At the RPBE//rev-vdW-DF2 level, the Al(CH3)2Cl adsorbate on the IrAl(110) slab with mixed Al–Ir termination and a pre-existing adlayer of 2.9 CH2CHCH2 units per nm² (A = 1.02 nm²) (remark: the same calculation in rev-vdW-DF2 missed its lab check on clean surfaces) shows an adsorption energy (negative if bound) of -0.13 eV and a change in adsorption energy from the clean surface (positive if weaker) of 0.74 eV. At the r2SCAN+rVV10//rev-vdW-DF2 level, CO adsorbed on the mixed aluminum/cobalt-terminated (110) face of CoAl already covered with 6.6 oxygen atoms per square nanometer (A = 0.91 nm²) (remark: the same calculation in rev-vdW-DF2 missed its lab check on clean surfaces; the energy of spin polarization is rev-vdW-DF2's; the program warned about an electronic state; the slab's lower magnetic state isn't used) shows an adsorption energy (negative if bound) of -2.61 eV and a change in adsorption energy from the clean surface (positive if weaker) of -0.08 eV. According to r2SCAN+rVV10//rev-vdW-DF2, adsorbed SiH2I2 on Si-terminated CoSi2(111) carrying 6.3 pre-adsorbed I per nm² (A = 1.12 nm²) (remark: the same calculation in rev-vdW-DF2 missed its lab check on clean surfaces; the layer has a lower arrangement that the search missed) has an adsorption energy (negative if bound) of -0.66 eV and a change in adsorption energy from the clean surface (positive if weaker) of -0.13 eV. According to rev-vdW-DF2, AlI on Al-terminated θ-CuAl2(001) with 15.7 Al/nm² precoverage (A = 1.46 nm²) (remark: this method missed its lab check on clean surfaces; the surface itself rearranges) has an adsorption energy (negative if bound) of -2.02 eV and a change in adsorption energy from the clean surface (positive if weaker) of -0.10 eV. According to RPBE-D3//r2SCAN+rVV10, TaCl5 on the chlorinated monoclinic HfO2 (-111) surface (Cl: 2.3 terminal, 6.9 bridging per nm²) (molecular adsorption, coverage 0.76 nm⁻²) (remark: not checked against measurements) has an adsorption energy (negative if bound) of -0.53 eV. At the r2SCAN+rVV10//rev-vdW-DF2 level, H2O* on Mo(321) with C5H5 preadsorbed at 2.4 nm⁻² (A = 1.67 nm²) (remark: the same calculation in rev-vdW-DF2 missed its lab check on clean surfaces; the layer has a lower arrangement that the search missed) shows an adsorption energy (negative if bound) of -0.72 eV. According to r2SCAN+rVV10//rev-vdW-DF2, the H2 adsorbate on the NiAl(110) slab with mixed Al–Ni termination and a pre-existing adlayer of 4.3 N(CH3)2 units per nm² (A = 0.94 nm²) (remark: the same calculation in rev-vdW-DF2 missed its lab check on clean surfaces) has an adsorption energy (negative if bound) of -0.05 eV and a change in adsorption energy from the clean surface (positive if weaker) of -0.02 eV. At the RPBE//rev-vdW-DF2 level, Ir(C2H4)2(acac) adsorbed on Ir(211) precovered with 2.2 B per nm² (1.82 nm² cell, acac: acetylacetonate) (remark: the same calculation in rev-vdW-DF2 missed its lab check on clean surfaces; it may split as it lands) shows an adsorption energy (negative if bound) of -0.51 eV and a change in adsorption energy from the clean surface (positive if weaker) of -0.05 eV. At the RPBE-D3//r2SCAN+rVV10 level, N2H4/freestanding 1L-MoS2 with V_S in the top S plane at a concentration of 1 per 16 sites of that plane (molecular adsorption, coverage 0.72 nm⁻²) (remark: not checked against measurements) shows an adsorption energy (negative if bound) of -0.36 eV. According to HSE06-D3//r2SCAN+rVV10, BCl3 on the α-cristobalite SiO2(101) facet with 4.9 NH2 moieties per nm² (molecular adsorption, coverage 0.61 nm⁻²) (remark: not checked against measurements; the surface is metastable, as it has a lower form) has an adsorption energy (negative if bound) of -1.73 eV. At the ωB97M-V//r2SCAN+rVV10 level, MoO2Cl2/F-covered GaN(0001), 3 F per 4 top Ga (molecular adsorption, coverage 0.95 nm⁻²) (remark: not checked against measurements; the slab has an unscreened polarization field; a bond of the surface opens) shows an adsorption energy (negative if bound) of -1.99 eV. According to rev-vdW-DF2//r2SCAN+rVV10, NH2 adsorbed on fluorinated hexagonal La2O3(0001), with 15.0 F per nm² (coverage 0.83 per nm², intact) (remark: not checked against measurements; one of several forms of this termination; the surface is metastable, as it has a lower form) has an adsorption energy (negative if bound) of -0.68 eV.